Task: estimate the r²SCAN result for FeNi₆Rh₂ (C2/m).
Answer: first-neighbor distance r(Ni–Ni) 2.47 angstrom, closest Fe–Rh contact distance 2.52 angstrom and closest Ni–Rh contact distance 2.52 angstrom

Task: estimate the r²SCAN result for C₂GaHf₄In (P-6m2).
Answer: closest Hf–C contact distance 2.26 angstrom, closest Hf–Ga contact distance 2.94 angstrom and closest Hf–In contact distance 3.13 angstrom

Task: estimate the r2SCAN+rVV10 result for Cl₂HLa (P6₃/mmc).
Answer: closest La–H contact distance 2.33 angstrom and closest La–Cl contact distance 2.93 angstrom

Task: estimate the r²SCAN result for Al₄Ba₂In₃Mg (P-4m2).
Answer: closest In–Al contact distance 2.76 angstrom, closest Mg–Al contact distance 2.86 angstrom and closest Ba–In contact distance 3.61 angstrom

Q: What does r2SCAN+rVV10 give for C₃₂H₂₆N₂O₁₂ (P-1)?
A: The closest H–N contact distance is 1.01 angstrom, the closest H–O contact distance is 1.01 angstrom, the closest C–H contact distance is 1.08 angstrom, the closest C–O contact distance is 1.20 angstrom, the first-neighbor distance r(C–C) is 1.38 angstrom and the closest C–N contact distance is 1.38 angstrom.

Task: estimate the r²SCAN result for Mn3FeS6 (R-3).
Answer: closest Mn–S contact distance 2.38 angstrom and closest Fe–S contact distance 2.42 angstrom

Task: estimate the r2SCAN+rVV10 result for C₅H₁₁F₃N₂ (P-1).
Answer: closest H–F contact distance 1.00 angstrom, closest C–H contact distance 1.08 angstrom and closest C–N contact distance 1.33 angstrom

Task: estimate the r2SCAN+rVV10 result for ClRbTe₂U (P2₁/m).
Answer: closest U–Cl contact distance 2.61 angstrom, closest U–Te contact distance 3.00 angstrom and closest Rb–Cl contact distance 3.21 angstrom